Computed values

Formula, Space group, Theory, k²_max (thickness-shear mode) [%], "Highest transverse thin-film piezoelectric coefficient e_31,f [C/m2]", Maximum piezoelectric energy-harvesting figure of merit (FOM) [GPa]
InSnVF6, P1, r2SCAN+U+rVV10 and HSE06, 4.7, 0.31, 0.89